First-principles data

When interstitial P in wurtzite GaP (P63mc) is calculated with r²SCAN with HSE06 band edges, the unpaired electrons (charge +1) is 0.00, the unpaired electrons (charge 0) is 1 and the unpaired electrons (charge -1) is 0.00.
We ran DFT-r2SCAN on a (10-11)-oriented surface of NiAs-type titanium monoselenide (P6<sub>3</sub>/mmc, #194) (terminated by half a layer of Ti, with Se beneath) and found that its work function is 3.14 eV.
When a (10-10)-oriented surface of hexagonal Ca1 La4 O13 Si3 (P6<sub>3</sub>, #173) (O-terminated, with O and SiO beneath, from the bulk band edges) is calculated with DFT-r2SCAN, the electron affinity is 1.77 eV.
When a Va<sub>Y</sub>-Va<sub>O</sub> pair in bixbyite yttrium oxide is calculated with DFT-r2SCAN, the metastable transition level above valence band (+1/0) is 0.25 eV and the metastable transition level above valence band (0/-1) is 0.64 eV.
When a neutral Sc vacancy in L12 ScAl3 (Pm-3m) (Sc-rich) is calculated with DFT-r2SCAN, the defect formation energy is 2.47 eV.
When a (100)-oriented surface of orthorhombic Ge1 Ni1 Y1 (Pnma, #62) (Y-terminated, with NiGe beneath) is calculated with DFT-r2SCAN, the outer atoms move out from slab middle (Y) is -0.23 Å.
When a (110)-oriented surface of tetragonal copper(I) phosphate (Cu<sub>3</sub>PO<sub>4</sub>) (I-42m, #121) (terminated by half a layer of Cu, with O beneath) is calculated with DFT-r2SCAN, the tensile surface stress averaged over directions is -0.6 N/m.
When a (110)-oriented surface of chalcopyrite cadmium tin arsenide (CdSnAs<sub>2</sub>-terminated, with CdSnAs<sub>2</sub> beneath) is calculated with r²SCAN+rVV10, the surface energy is 0.68 J/m².